Calculated properties

* In7PAsSb5 in P1, neutral In vacancy (site 2 of 7), 28-atom cell: r2SCAN average displacement of first-nearest-neighbor atoms away from the defect site -0.448 Å, largest atomic shift in the host crystal 0.699 Å